Computed values

r²SCAN run on IrAl (Pm-3m, #221), tantalum diffusion by exchange with a vacancy, on Ir's site, paired with a vacancy of Ir (remark: this method missed its lab check; the ideal crystal is unstable in this method; an upper bound) finished: activation energy of diffusion at a fixed vacancy concentration = 4.95 eV
PBEsol on r2SCAN geometries run on Mo₃Si (Pm-3n, #223), lanthanum diffusion by exchange with a vacancy, on Mo's site, paired with a vacancy of Mo (remark: the same calculation in r2SCAN missed its lab check) finished: activation energy of diffusion at a fixed vacancy concentration = 1.90 eV
r²SCAN run on NiSi₂ (Fm-3m, #225), rhodium diffusion by exchange with a vacancy, on Si's site, paired with a vacancy of Si (remark: this method missed its lab check; a lower, disordered structure isn't counted; may not be converged with the cell's size; an upper bound) finished: activation energy of diffusion at a fixed vacancy concentration = 1.95 eV
r²SCAN run on W₂C (P-31m, #162), palladium diffusion by exchange with a vacancy, on W's site, paired with a vacancy of W (remark: this method missed its lab check) finished: activation energy of diffusion at a fixed vacancy concentration = 2.76 eV
optB86b-vdW on r2SCAN geometries run on ZrN (Fm-3m, #225), antimony diffusion by exchange with a vacancy, on Zr's site, paired with a vacancy of Zr (remark: the same calculation in r2SCAN missed its lab check) finished: activation energy of diffusion at a fixed vacancy concentration = 3.83 eV
r²SCAN run on TaN (P-6m2, #187), platinum diffusion by exchange with a vacancy, on N's site, paired with a vacancy of N (remark: this method missed its lab check; an upper bound) finished: activation energy of diffusion at a fixed vacancy concentration = 3.35 eV
PBEsol on r2SCAN geometries run on AuAl₂ (Fm-3m, #225), rhodium diffusion by exchange with a vacancy, on Al's site, paired with a vacancy of Al (remark: the same calculation in r2SCAN missed its lab check) finished: activation energy of diffusion at a fixed vacancy concentration = 0.81 eV
optB86b-vdW on r2SCAN geometries run on Ti₂AlC (P6₃/mmc, #194), sodium diffusion by exchange with a vacancy, on Al's site, paired with a vacancy of Al (remark: the same calculation in r2SCAN missed its lab check; a structure wasn't relaxed in its final electronic state) finished: activation energy of diffusion at a fixed vacancy concentration = 0.71 eV
PBEsol on r2SCAN geometries run on Ti₃SiC₂ (P6₃/mmc, #194), antimony diffusion by exchange with a vacancy, on Si's site, paired with a vacancy of Si (remark: the same calculation in r2SCAN missed its lab check) finished: activation energy of diffusion at a fixed vacancy concentration = 0.72 eV
PBEsol on r2SCAN geometries run on TiAl3 (I4/mmm), Sb migration by the vacancy mechanism, on Al's site, paired with a vacancy of Al (remark: the same calculation in r2SCAN missed its lab check; an upper bound) finished: activation energy of diffusion at a fixed vacancy concentration = 0.51 eV
r²SCAN run on ZrC (Fm-3m), In migration by the vacancy mechanism, on C's site, paired with a vacancy of C (remark: this method missed its lab check) finished: activation energy of diffusion at a fixed vacancy concentration = 3.31 eV
r²SCAN run on NbB2 (P6/mmm), In migration by the vacancy mechanism, on Nb's site, paired with a vacancy of Nb (remark: this method missed its lab check; the ideal crystal is unstable in this method) finished: activation energy of diffusion at a fixed vacancy concentration = 5.42 eV